{"formula": "cubic AcSCl(110)", "sg": "F-43m", "case": "12.3 Å thick film", "xc": "HISS", "ionization potential [eV]": 5.90}
{"formula": "tetragonal ScNb2Si2(100)", "sg": "P4/mbm", "case": "6.9 Å thick film", "xc": "r²SCAN", "average nearest-neighbor distance [Å]": 2.558, "geometric slab thickness excluding atomic radii [Å]": 5.380, "closest atom–atom distance [Å]": 2.435}
{"formula": "tetragonal rubidium hexaiodopalladate (Rb2PdI6)", "sg": "I4/m", "case": "neutral I-on-Pd antisite defect, 36 atoms per supercell, pure elements as reference", "xc": "GGA-PBEsol", "remark": "doubtful", "formation energy [eV]": 1.43}
{"formula": "IrRhAl2", "sg": "Fm-3m", "case": "(110) surface, 6.3 Å film", "xc": "GGA-PBEsol", "E_vac − EF [eV]": 4.98}
{"formula": "tetragonal Na3CoO2(100)", "sg": "P42/mnm", "case": "13.9 Å thick film", "xc": "LDA", "ionization potential [eV]": 2.30}
{"formula": "orthorhombic molybdenum disilicide(001)", "sg": "Pnma", "case": "16.7 Å thick film", "xc": "TASK", "E_vac − EF [eV]": 3.17, "lab value": "MoSi2 (I4/mmm): work function 4.73 eV"}
{"formula": "tetragonal PtPd5As", "sg": "P4/mmm", "case": "neutral vacancy on the Pd sublattice (VPd) (11-fold site), periodic cell with 28 atoms", "xc": "r²SCAN", "average outward movement of the atoms coordinating the defect site [Å]": -0.041, "largest atomic shift in the host crystal [Å]": 0.070}
{"formula": "cubic ZrRuIrAl", "sg": "F-43m", "case": "Ru-site Co (CoRu), 1 out of 8", "xc": "HLE17", "total magnetic moment per cell [μB]": 1.05, "maximum site-projected spin moment [μB]": 1.463}
{"formula": "rhombohedral TaMo7", "sg": "R-3m", "xc": "PET-OMat-S (machine-learned potential)", "lowest optical phonon frequency at Γ (imaginary shown as negative) [1/cm]": 134.0}
{"formula": "tetragonal Mn3PtN", "sg": "P-4m2", "case": "neutral vacancy on the Pt sublattice (VPt), periodic cell with 40 atoms", "xc": "HSE", "total magnetic moment per cell [μB]": 0.732, "maximum site-projected spin moment [μB]": 3.574}
{"formula": "tetragonal V7Rh", "sg": "I4/mmm", "case": "vanadium-site Zr (Zr_V) (next to 1 Rh and 13 V), 1 out of 28", "xc": "GGA-PBEsol", "ΔE_sub [eV]": 1.37}
{"formula": "Ca2LaCu4Ga2", "sg": "C2/m", "xc": "PET-OMat-S (machine-learned potential)", "isotropic shear modulus μ (Hill approximation) [GPa]": 25.04, "aggregate Young's modulus Y (VRH) [GPa]": 65.87, "Poisson's ratio (Voigt–Reuss–Hill average)": 0.315, "isotropic aggregate VP [km s⁻¹]": 4.098, "transverse acoustic velocity vT in polycrystalline form [km s⁻¹]": 2.129, "Debye temperature from elastic constants [K]": 259.4}